Calculated properties

Calculations on NbRu3O8 (space group Cmmm) (-1% biaxial strain in the (100) plane) with SevenNet-l3i5 (machine-learned potential) yield a strain-induced change in total energy of 3.711 meV per atom and a ⟨σ_∥⟩ (tension positive) of -5.479 GPa.
With PET-MAD-S 1.6 (machine-learned potential), we obtain for orthorhombic HfTi3Si4 (space group Pmn21, #31) (-1.5% isotropic strain within the (001) plane) a strain-induced change in total energy of 6.742 meV per atom and a ⟨σ_∥⟩ (tension positive) of -4.813 GPa.
Calculations on monoclinic Hf2ZrTi3H6 (space group Pm, #6) (uniaxial [001] strain of +1.2%) with SevenNet-0 (machine-learned potential) yield a strain-induced change in total energy of 0.609 meV per atom and a σ (uniaxial, tension positive) of 1.419 GPa.
With SCAN, we obtain for MgSiN2 (space group R3m) (+1.5% biaxial strain in the (0001) plane) a strain-induced change in total energy of 6.088 meV per atom and a ⟨σ_∥⟩ (tension positive) of 5.925 GPa.
With PBE+D3(BJ), we obtain for orthorhombic Mo3SnS8 (space group Pmm2, #25) (+2.4% isotropic strain within the (010) plane) a strain-induced change in total energy of 13.45 meV per atom and a ⟨σ_∥⟩ (tension positive) of 4.842 GPa.
Calculations on Fe2GeSi (space group P-6m2) (+2% biaxial strain in the (0001) plane) with MACE-MPA-0 (machine-learned potential) yield a strain-induced change in total energy of 11.07 meV per atom and a ⟨σ_∥⟩ (tension positive) of 6.116 GPa.
Calculations on rhombohedral Co2Ni2Al3 (space group R-3m, #166) (-1.2% isotropic strain within the (0001) plane) with PET-OMat-S (machine-learned potential) yield a strain-induced change in total energy of 3.375 meV per atom and a ⟨σ_∥⟩ (tension positive) of -3.701 GPa.
With SevenNet-0 (machine-learned potential), we obtain for phenacite-type germanium(IV) nitride (-0.5% isotropic strain within the (0001) plane) a strain-induced change in total energy of 0.668 meV per atom and a ⟨σ_∥⟩ (tension positive) of -1.698 GPa.
With DFT (PBEsol), we obtain for NaMnO2 (space group P-1) (-3.6% biaxial strain in the (001) plane) (remark: doubtful) a strain-induced change in total energy of 22.87 meV per atom.
Calculations on PbSn4S5 (space group I4/mmm) (+1.5% biaxial strain in the (001) plane, other dimensions held) with PET-OMAD-S (machine-learned potential) yield a strain-induced change in total energy of 5.121 meV per atom and a ⟨σ_∥⟩ (tension positive) of 2.143 GPa.
Calculations on MgNi2P (space group Pnma) (+0.5% uniaxial strain along [001]) with PET-MAD-S 1.6 (machine-learned potential) yield a strain-induced change in total energy of 0.099 meV per atom and a σ (uniaxial, tension positive) of 0.520 GPa.
With EAM (force field), we obtain for CoNiAl2 (space group P4/mmm) (-1.2% biaxial strain in the (100) plane) a strain-induced change in total energy of 2.228 meV per atom and a ⟨σ_∥⟩ (tension positive) of -2.575 GPa.
Calculations on trigonal TiSi5C6 (space group P3m1, #156) (+1% [11-20] uniaxial strain, lateral dimensions fixed) with DFT (PBEsol) yield a strain-induced change in total energy of 1.323 meV per atom and a σ (uniaxial, tension positive) of 4.245 GPa.
With rigid-ion Morse (force field), we obtain for trigonal Mg2ZnO3 (space group P-3m1, #164) (-2.4% isotropic strain within the (0001) plane) a strain-induced change in total energy of 12.95 meV per atom and a ⟨σ_∥⟩ (tension positive) of -9.609 GPa.
With DFT (PBEsol), we obtain for orthorhombic InAl2N3 (space group Cmc21, #36) (uniaxial [001] strain of -1.5%) a strain-induced change in total energy of 1.898 meV per atom and a σ (uniaxial, tension positive) of -3.317 GPa.
Calculations on Y2Sc2AlInN6 (space group P2/m) (-4.5% biaxial strain in the (001) plane) with DFT (PBEsol) yield a strain-induced change in total energy of 73.58 meV per atom and a ⟨σ_∥⟩ (tension positive) of -22.95 GPa.
Calculations on Pt3Zn3Sn2 (space group Pmm2) (-1.6% uniaxial strain along [100]) with PET-OMat-S (machine-learned potential) yield a strain-induced change in total energy of 0.870 meV per atom and a σ (uniaxial, tension positive) of -0.821 GPa.
Calculations on vacancy-ordered double perovskite potassium hexachlorotitanate (uniaxial [110] strain of -0.8%) with PET-OMAD-S (machine-learned potential) yield a strain-induced change in total energy of 0.106 meV per atom and a σ (uniaxial, tension positive) of -0.177 GPa.
With GFN1-xTB (tight binding), we obtain for rhombohedral Ga5AlN6 (space group R3, #146) (uniaxial [0001] strain of +0.8%) a strain-induced change in total energy of 0.452 meV per atom and a σ (uniaxial, tension positive) of 1.404 GPa.
With PET-OMat-S (machine-learned potential), we obtain for wurtzite-derived Zn3WN4 (-2.4% isotropic strain within the (100) plane) a strain-induced change in total energy of 10.67 meV per atom and a ⟨σ_∥⟩ (tension positive) of -5.540 GPa.
Calculations on monoclinic Ge3Si5 (space group Cm, #8) (+1.5% isotropic strain within the (100) plane) with PET-OMat-S (machine-learned potential) yield a strain-induced change in total energy of 4.880 meV per atom and a ⟨σ_∥⟩ (tension positive) of 2.289 GPa.
Calculations on monoclinic Ge3N2P2 (space group Pm, #6) (+1% isotropic strain within the (001) plane) with SevenNet-0 (machine-learned potential) yield a strain-induced change in total energy of 0.891 meV per atom and a ⟨σ_∥⟩ (tension positive) of 0.806 GPa.
With PET-MAD-S 1.6 (machine-learned potential), we obtain for hexagonal zinc(II) selenide (-1.5% isotropic strain within the (0001) plane) a strain-induced change in total energy of 4.073 meV per atom and a ⟨σ_∥⟩ (tension positive) of -1.958 GPa.
With CHGNet 0.3.0 (machine-learned potential), we obtain for tetragonal Ba2RuNbO6 (space group P4/mmm, #123) (uniaxial [110] strain of +3%) a strain-induced change in total energy of 4.681 meV per atom and a σ (uniaxial, tension positive) of 3.510 GPa.
With PET-MAD-S 1.6 (machine-learned potential), we obtain for trigonal Ag3Cu4Al3 (space group P3m1, #156) (+3% isotropic strain within the (0001) plane) a strain-induced change in total energy of 13.08 meV per atom and a ⟨σ_∥⟩ (tension positive) of 4.362 GPa.
With WC, we obtain for orthorhombic InGaTe2 (space group I222, #23) (ε_biax = +2% in the (100) plane, all other strains zero) a strain-induced change in total energy of 4.535 meV per atom and a ⟨σ_∥⟩ (tension positive) of 1.159 GPa.
Calculations on cubic SiC7 (space group P-43m, #215) (ε_biax = +2.4% in the (001) plane, all other strains zero) with PET-OMat-S (machine-learned potential) yield a strain-induced change in total energy of 19.46 meV per atom and a ⟨σ_∥⟩ (tension positive) of 17.97 GPa.
Calculations on orthorhombic niobia (space group Cmmm, #65) (uniaxial [100] strain of +0.8%) with r2SCAN meta-GGA (remark: doubtful: it includes the strain energy of another functional's geometry) yield a strain-induced change in total energy of -1.250 meV per atom.
With DFT (PBE), we obtain for rutile HfO2 (space group P42/mnm) (+2.4% biaxial strain in the (001) plane) a strain-induced change in total energy of 15.34 meV per atom and a ⟨σ_∥⟩ (tension positive) of 8.059 GPa.
Calculations on demicheleite-(Cl) (bismuth sulfide chloride) (uniaxial [001] strain of +4.5%) with optB88-vdW yield a strain-induced change in total energy of 1.400 meV per atom and a σ (uniaxial, tension positive) of 0.325 GPa.
Calculations on cubic SnSi3C4 (space group P-43m, #215) (-1% isotropic strain within the (111) plane) with GFN1-xTB (tight binding) yield a strain-induced change in total energy of 3.244 meV per atom and a ⟨σ_∥⟩ (tension positive) of -4.515 GPa.
With PET-MAD-S 1.6+D3(BJ) (machine-learned potential), we obtain for a free-standing 2D crystal of BiInBr6 (in-plane ε_xx = ε_yy = +1.2%) a strain-induced change in total energy of 1.048 meV per atom and a mean in-plane 2D stress (positive = tensile) of 0.259 N/m.